amorphous In-Zn-O with In:Zn = 1:1, O atom (bonded to 2 In and 2 Zn; 3.42 Å from the defect) at an O vacancy holding one H (charge +1; as H on metal; the missing O was bonded to 2 In and 1 Zn; nearest metals Zn at 1.9 Å, In at 1.9 Å, In at 2.1 Å, Zn at 3.4 Å and Zn at 3.5 Å) by LAK on r²SCAN geometries (remark: such values missed their lab check; a learned potential made the glass; the sign means little, as η is near 1) → quadrupole coupling C_Q of ¹⁷O 2.57 MHz
a-InGaZnO<sub>4</sub> (cooling rate 270 K/ps), O atom (bonded to 4 In and 1 Zn at 2.11 to 2.52 Å), quenched, defect-free, sample ID 8 by r²SCAN with semicore states (remark: such values missed their lab check; a learned potential made the glass) → quadrupole coupling C_Q of ¹⁷O 3.94 MHz
a-In–Ga–Zn–O with cation ratio In:Ga:Zn = 4:2:3, O atom (bonded to 2 In, 1 Ga and 1 Zn; 2.67 Å from the defect) at interstitial H (charge -1; as H on metal; nearest metals In at 1.8 Å, In at 2.2 Å, Zn at 2.4 Å, In at 2.5 Å and In at 3.1 Å) by r²SCAN (remark: such values missed their lab check; a learned potential made the glass; usually not the lowest form at this charge) → quadrupole coupling C_Q of ¹⁷O -2.61 MHz, field-gradient asymmetry η 0.15
a-In–Ga–Zn–O with cation ratio In:Ga:Zn = 2:1:1, O atom (bonded to 3 In and 1 Zn; to 2 In and 1 Zn without the defect; 2.78 Å from the defect) at interstitial H (charge -1; as H on metal; nearest metals Zn at 1.7 Å, In at 1.9 Å, In at 2.6 Å, Zn at 2.7 Å and In at 3.0 Å) by LAK on r²SCAN geometries (remark: such values missed their lab check; a learned potential made the glass; usually not the lowest form at this charge) → quadrupole coupling C_Q of ¹⁷O 3.31 MHz
a-In–Ga–Zn–O with cation ratio In:Ga:Zn = 2:1:3, O atom (bonded to 1 In and 3 Zn at 1.97 to 2.14 Å), quenched, defect-free, sample ID 1 by r²SCAN (remark: such values missed their lab check; a learned potential made the glass) → quadrupole coupling C_Q of ¹⁷O -2.51 MHz, field-gradient asymmetry η 0.30
a-In–Ga–Zn–O with cation ratio In:Ga:Zn = 4:1:1, O atom (bonded to 2 In and 1 Ga; 1.66 Å from the defect) at interstitial H (charge +1; as a hydroxyl; nearest metals In at 2.7 Å, In at 2.8 Å, In at 2.9 Å, In at 3.0 Å and In at 3.1 Å) by r²SCAN (remark: such values missed their lab check; a learned potential made the glass; includes a lasting rearrangement of the glass) → quadrupole coupling C_Q of ¹⁷O 2.88 MHz, field-gradient asymmetry η 0.44
amorphous In-Zn-O with In:Zn = 1:5, O atom (bonded to 1 In and 3 Zn; 2.55 Å from the defect) at an O vacancy (charge +2; the missing O was bonded to 4 Zn; nearest metals Zn at 2.0 Å, Zn at 2.4 Å, Zn at 2.4 Å, Zn at 2.5 Å and Zn at 3.2 Å) by LAK on r²SCAN geometries (remark: such values missed their lab check; a learned potential made the glass; includes a lasting rearrangement of the glass) → quadrupole coupling C_Q of ¹⁷O -2.54 MHz
amorphous In-Ga-Zn oxide (In:Ga:Zn = 3:1:1), O atom (bonded to 2 Ga at 1.78 to 1.80 Å), defect-free, quenched sample 3 by r²SCAN (remark: such values missed their lab check; a learned potential made the glass; the sign means little, as η is near 1) → quadrupole coupling C_Q of ¹⁷O -5.12 MHz, field-gradient asymmetry η 1
a-In–Ga–Zn–O with cation ratio In:Ga:Zn = 1:3:2, O atom (bonded to 2 Ga and 1 Zn; 2.85 Å from the defect) at an O vacancy holding one H (charge -1; as H on metal; the missing O was bonded to 3 Ga; nearest metals Ga at 1.6 Å, Ga at 1.8 Å, Ga at 2.1 Å, Ga at 3.4 Å and Ga at 3.6 Å) by LAK on r²SCAN geometries (remark: such values missed their lab check; a learned potential made the glass; metals trap two of the electrons, and in HSE06 such forms are almost never as stable as charge +1) → quadrupole coupling C_Q of ¹⁷O 4.28 MHz
amorphous In-Ga-O with In:Ga = 3:1, O atom (bonded to 3 In and 1 Ga; to 2 In and 1 Ga without the defect; 3.86 Å from the defect) at interstitial H (charge -1; as a hydroxyl; nearest metals Ga at 2.5 Å, In at 2.6 Å, In at 2.9 Å, Ga at 3.0 Å and In at 3.1 Å) by HSE06 on r²SCAN geometries (remark: such values missed their lab check; a learned potential made the glass; metals trap two of the electrons, and in HSE06 such forms are almost never as stable as charge +1; the sign means little, as η is near 1) → quadrupole coupling C_Q of ¹⁷O -3.57 MHz
amorphous In-Ga-Zn oxide (In:Ga:Zn = 1:3:6), O atom (bonded to 1 In, 1 Ga and 2 Zn; 3.28 Å from the defect) at an O vacancy (charge +2; the missing O was bonded to 1 In and 3 Zn; nearest metals Zn at 2.2 Å, In at 2.4 Å, Zn at 2.8 Å, Ga at 3.0 Å and Zn at 3.0 Å) by LAK on r²SCAN geometries (remark: such values missed their lab check; a learned potential made the glass) → quadrupole coupling C_Q of ¹⁷O 1.53 MHz
amorphous In-Zn-O with In:Zn = 1:3, O atom (bonded to 2 In and 2 Zn; 2.77 Å from the defect) at an O vacancy holding two H (charge 0; as two H on metals; the missing O was bonded to 1 In and 3 Zn; nearest metals Zn at 1.9 Å, Zn at 2.1 Å, Zn at 2.2 Å, In at 2.3 Å and Zn at 3.0 Å) by HSE06 on r²SCAN geometries (remark: such values missed their lab check; a learned potential made the glass) → quadrupole coupling C_Q of ¹⁷O 1.79 MHz